- a free-standing (-111) film of 6 cation layers cut from monoclinic (P21/c) ZrO2, with 2 H2O taken up on each face, doped with 1 Si for Zr per 44 Å² cell, dopants in the middle layers: PBEsol on r2SCAN+rVV10 geometries (remark: not checked against measurements) Si incorporation energy with uptake of α-cristobalite SiO2 and release of monoclinic ZrO2 1.975 eV per Si
- a free-standing (101) film of 6 cation layers cut from tetragonal (P42/nmc) HfO2, indexed on a 3.6 × 3.6 × 5.2 Å cell, with 2 H2O taken up on each face, doped with 1 Si for Hf per 45 Å² cell, dopants in the second cation layer at the face with the lower vacuum level before doping: LDA on r2SCAN+rVV10 geometries (remark: not checked against measurements) Si incorporation energy with uptake of α-cristobalite SiO2 and release of monoclinic HfO2 0.419 eV per Si
- free-standing Hf0.5Zr0.5O2 slab (parent phase: polar orthorhombic Pca21, orientation: (111), cation layers: 6), polar axis c, Hf and Zr in alternate planes, 1×2 cell, with 2 × (OH⁻ added on the positive face and H⁺ added on the negative face), doped with 1 Si for Hf per 91 Å² cell, dopants in the outermost cation layer at the polarization's negative face: r2SCAN+rVV10 (remark: not checked against measurements) Si incorporation energy with uptake of α-cristobalite SiO2 and release of monoclinic HfO2 0.576 eV per Si